Computed values

Within r²SCAN on HSE06 geometries, B on N's site in BN (space group F-43m) (charge 0, spin 1, about Cs symmetry, nucleus: B with 4 B at 1.59 to 1.74 Å, part of the defect and with the most spin) (remark: the ground state is unsure) is found to have a quadrupole coupling eQVzz/h of ¹¹B of -3.68 MHz and a net spin on the atom (in its Voronoi cell) of 0.710 electrons.